DFT results

Task: estimate the RPBE result for the iridium vacancy (V_{Ir}) in iridium monosilicide [#62] (remark: the same calculation in r2SCAN missed its lab check on diffusion in compounds; the perfect crystal would probably distort at 0 K; a lower path may exist; the crystal distorts easily, so it may depend on the cell; may not be converged with the cell's size).
Answer: total activation enthalpy of diffusion along [100], ΔHf + ΔHm, at stoichiometry and 300 °C 4.33 eV, activation energy Q for diffusion ∥ b, defect formation energy plus migration barrier, stoichiometric compound at 300 °C 4.38 eV and defect formation energy plus migration barrier along the c axis, stoichiometric crystal at 300 °C 4.49 eV